First-principles data

Na2BaAgCd2P3 [C222_1] | DFT-r2SCAN | mean atomic volume: 25 A^3/atom
Re2GaAlSi2 [P4mm] | HSEsol | mean atomic volume: 13 A^3/atom
Sr2MgC6O6N6 [R-3] | DFT-HSE06 | mean atomic volume: 11 A^3/atom
Bi2FeGaO6 [Pc] | r2SCAN+U | mean atomic volume: 12 A^3/atom